Crystal, Symmetry, Case, Theory, Remark, Result
monoclinic HfO2, P21/c, "Li on Hf's site, charge -2, spin 1/2, about C1 symmetry, nucleus: O with 3 Hf at 2.04 to 2.18 Å, 2.73 Å from the atom with the most spin", HSE06, this charge is never the stable one, atomic p spin population ρ_p (PAW sphere) 0.034 electrons
L12 Al3Zr, Pm-3m, r2SCAN structure, GGA-PBEsol, -, mean Fermi velocity v_F 8.70 ×10⁵ m/s
HfO2 in the antipolar Pbca structure with a cation-site Ce doping level of 6.25%, -, "clamped to the polar phase's (111) plane at -3% biaxial strain, in its own lowest orientation, one quasi-random Hf30Ce2O64 cell", r²SCAN, not checked against measurements, shortest axis of the pseudocubic unit cell 4.990 Å; median of the three pseudocubic lattice parameters 5.036 Å; longest cell edge in the pseudocubic setting 5.191 Å
regular Si-N bond near the interface of nitrided SiO2 on the polar faces of 4H-SiC, -, "0.3 Å into the amorphous SiO2 from interface 1, the Si face, (0001), of 4H-SiC against nitrided SiO2, total charge 0, reaction: Si-N + H2 → Si-H + H-N", r2SCAN+rVV10 + transition-state theory with a kT/h prefactor, "one path at one site in one model; more than one step, with one saddle converged; not checked against measurements", "log10 k_f (k_f in s⁻¹, ZPE-corrected) at 125 °C -12.4; log10 k_f (k_f in s⁻¹, ZPE-corrected) at 400 °C -1.8; log10(k_reverse [s⁻¹]) at 125 °C, incl. ZPE -0.9; log10(k_reverse [s⁻¹]) at 400 °C, incl. ZPE 5.0"
Si3Ge (P-4m2) doped with tin to 7.5×10²⁰ cm⁻³ (2.08% of the silicon sites), -, "ordered alloy, periodic array of neutral dopants, site beside 2 Si and 2 Ge, at the undoped r2SCAN lattice, site symmetry mm2, no spin-orbit coupling", r²SCAN, "not checked against measurements; another form is close in energy, and other methods may prefer it", "scattering potential of the dopant for conduction electrons (product of cell volume and r.m.s. matrix element, wave vector change 0.57 Å⁻¹, 0.21 eV from the band edge) 21 eV Å³"
clean CoSi2(111) terminated by a Si-Co-Si trilayer, -, "full inhibitor layer of butanethiol (bound by BuSH → C4H9S* + H*), 1.10 nm² cell, 3.6 molecules per nm²", optB88-vdW//r2SCAN+rVV10, r2SCAN+rVV10 missed its lab check on layers' densities and losses, average energy change of the reaction per molecule -1.88 eV; reaction energy for returning the most weakly bound molecule to the layer -1.56 eV
native-oxide model for ruthenium consisting of a disordered RuO2 layer on Ru(0001) with 3.8 OH per square nanometre, -, "bis(ethylcyclopentadienyl)ruthenium adsorbed on a full inhibitor layer of (dimethylamino)trimethylsilane (bound by SiMe3(NMe2) + H* → SiC3H9* + C2H7N; 2.5 per nm²), less one molecule per cell,, 1.57 nm² cell", r2SCAN+rVV10, not checked against measurements; one patch of a glass that a learned potential made, molecular adsorption energy (negative if bound) -0.90 eV
a-InGaZnO4 at a low density of 5.53 g/cm³, -, "O atom (bonded to 1 In, 1 Ga and 1 Zn; 3.46 Å from the defect) at an O vacancy (charge +2; the missing O was bonded to 1 In, 2 Ga and 1 Zn; nearest metals Ga at 2.1 Å, Ga at 2.2 Å, In at 2.5 Å, Zn at 2.8 Å and Ga at 3.7 Å)", LAK on r2SCAN geometries, such values missed their lab check; a learned potential made the glass, nuclear quadrupole coupling constant C_Q of ¹⁷O 4.47 MHz
β-Ga2O3 (C2/m) with substitutional Hf_Ga at a concentration of 3.2×10²¹ cm⁻³ (8.33% of Ga sites), -, "periodic array of neutral dopants, site beside 6 O, at the undoped r2SCAN lattice, no spin-orbit coupling", HSE06 on r2SCAN geometries, not checked against measurements, Fermi energy measured from the bottom of the conduction band for rigid filling of the undoped host bands with as many electrons 1.933 eV; rigid-band DOS at E_F of the host at the same n-type carrier concentration 3.4e+21 per eV per cm³
gas-phase dissociative ionization e⁻ + GeH2(vinyl) → GeH(vinyl) + H⁺ + 2 e⁻, -, -, PBE0-D3(BJ)//ωB97X-D3(BJ), not checked against measurements, 0 K thermochemical threshold energy 15.97 eV
an isolated pair of neutral Cl and Sc atoms, -, "lowest electronic state found, spin-unrestricted", scalar-relativistic r2SCAN, -, ⟨S²⟩ at 0.45 Å 0.00; ⟨S²⟩ at 0.5 Å 6.01; ⟨S²⟩ at 0.6 Å 6.01; ⟨S²⟩ at 0.7 Å 1.18; ⟨S²⟩ at 0.8 Å 6.00; ⟨S²⟩ at 0.9 Å 6.00
gaseous ZnClI⁻, -, "doublet, anion of: chloroiodozinc", ωB97X-D3(BJ), -, r(Zn-Cl) 2.271 Å; r(Zn-I) 2.621 Å; Cl–Zn–I angle 117 degrees
single Ga atom on freestanding pristine monolayer MoTe2 in the 1H phase, -, at the transition state for passing through, r2SCAN+rVV10, -, perpendicular distance from the mid-plane of the sheet 2.12 Å; Bader charge on the Ga atom 0.35 e; Hirshfeld magnetic moment of Ga 0.21 Bohr magnetons; net spin magnetization 1 Bohr magnetons; d_min(Ga–Te) 2.45 Å; d_min(Ga–Mo) 2.51 Å
perovskite SrTiO3 with 4 Ba for Sr in 8 formula units, -, "one quasi-random cell, (001) film clamped to the lattice of SrVO3, space group P42mc, pseudocubic axes a ≤ b, single domain at 0 K and fixed strain", LDA, "the same calculation in r2SCAN+rVV10 missed its lab check; for one orientation of the dopants; the cell is polar, so this may be a frozen ferroelectric's response; r2SCAN+rVV10 missed a lab check of how strain shifts anatase's soft mode; omits the quantum motion that keeps real SrTiO3 non-polar", "induced out-of-plane polarisation at a field of 1 MV/cm, in the softer sense 2.23 μC/cm2; energy stored per unit volume at a through-thickness field of 1 MV/cm of the softer polarity 1.13 J/cm³"
gaseous BiMe2(nPr), -, -, PBE0-D3(BJ), -, magnitude of the dipole moment 0.19 D; HOMO energy level -6.45 eV; computed HOMO–LUMO gap 6.25 eV; ZPE 432.6 kJ/mol; standard-state entropy at 298 K 439 J/(mol K); harmonic wavenumber of the most intense infrared absorption 3116 1/cm
Mg/Hf co-substituted wurtzite AlN with cation-site fractions of 8.33% Mg and 8.33% Hf, -, "(0001) film at 0% biaxial strain, one quasi-random Al40Mg4Hf4N48 cell, single domain", GGA-PBEsol, the same calculation in r2SCAN+rVV10 missed its lab check, "out-of-plane d33,f of a substrate-clamped film 7.17 pm/V"
ordered Sc0.125Al0.875N, Cm, "As replacing N, an ordered alloy, on the 2a site with 4 Al neighbours at a mean 1.94 Å", DD-RSH-CAM, a further charge may be stable, most positive stable charge state 6 e; lowest stable charge state q 0.00 e
Ru(0001) with 1.0 F/nm² on the terrace, -, "etch step *RuOF + *F → RuOF2(g) (the Ru is an adatom, and takes F from the terrace), 1.01 nm² cell", transition-state theory on r2SCAN+rVV10, not checked against measurements; the products lie above the transition state, "log10 of the rate constant of the barrier-crossing step at 25 °C, with k in s⁻¹ 5.2; log10 of the rate constant of the barrier-crossing step at 250 °C, with k in s⁻¹ 8.3; log10 of the rate constant of the barrier-crossing step at 600 °C, with k in s⁻¹ 10.0"
H-terminated Si(111) (one H per top-layer Si atom), -, "C atom (in C5H9O2; bonded to 2 C and O) of reacted acetylacetone (enol) (turned into C5H9O2 (with H from the slab, on Si)), coverage 0.87 per nm²", r2SCAN+rVV10, other products may be lower, "C-C bond length (min) 1.34 Å; length of the longest carbon–carbon bond 1.49 Å; C–O bond length 1.36 Å; height along the surface normal, measured from the adsorbate-free slab's topmost heavy atom 3.6 Å"
gaseous In(CH2)(CH3)2, -, -, ωB97M-V//ωB97X-D3(BJ), -, multiplicity of the electronic ground state 2
interstitial Mo in amorphous AlN, -, "charge +1, Fermi level at mid-gap, mean over cells' lowest sites", HSE06 on r2SCAN geometries, not checked against measurements; a learned potential made the glass, solution energy relative to a free molybdenum atom -2.39 eV
amorphous WO3 with 4.1 OH per nm² (a model of tungsten's native oxide), -, "bis(acetylacetonato)dicarbonylruthenium adsorbed, 1.46 nm² cell", optB88-vdW//r2SCAN+rVV10, not checked against measurements; one patch of a glass that a learned potential made, molecular adsorption energy (negative if bound) -1.50 eV
AlH(CH3)* → Al(CH3)* + H* on Al/Sc-terminated Al3Sc(111), -, -, rev-vdW-DF2, this method missed its lab check; no saddle was found on the path, E_max(proposed path) − E(adsorbed reactant) 0.40 eV
the reaction Mo((CH3)3CN)2* → Mo(CH3C(CH2)(CH3)N)((CH3)3CN)* + H* on Si-terminated hexagonal MoSi2(10-11), -, -, harmonic transition-state theory on optB88-vdW//rev-vdW-DF2, the same calculation in rev-vdW-DF2 missed its lab check on barriers, "log10(k_f/s⁻¹) at 200 °C -0.5; log10(k_f/s⁻¹) at 300 °C 1.8; log10(k_f/s⁻¹) at 400 °C 3.5; log10 of the site-normalized backward rate constant in s⁻¹ at unit coverages, 300 °C -1.2"